compound & space group & system & functional & remark & surface energy [J/m²] \\
\hline
ordered NiGe$_{0.5}$Si$_{0.5}$ (010) & P2$_1$/m & 5.0-Å-thick slab & PW91 & doubtful: it includes the strain energy of another functional's geometry & 1.57 \\
MnRuP$_2$ (010) & Pmc2$_1$ & 6.1-Å-thick slab & r2SCAN+rVV10 & doubtful: it includes the strain energy of another functional's geometry & 2.58 \\